DFT results

DFT (r2SCAN) predicts that a Ga atom (bonded to 4 O; 3.93 Å from the defect) at an O vacancy holding two H (charge 0; as two H on metals; the missing O was bonded to 1 In, 1 Ga and 2 Zn; nearest metals Ga at 1.8 Å, Zn at 2.0 Å, In at 2.2 Å, Zn at 2.3 Å and In at 3.6 Å) in amorphous InGaZnO4 (cooled at 270 K/ps) (remark: not checked against measurements; a learned potential made the glass; with the core hole its sign may differ) has an initial-state Ga 1s binding-energy shift (relative to its element's mean in the defect-free film) of -0.08 eV and an initial-state Ga 1s binding-energy shift (relative to the same atom without the defect) of 0.00 eV.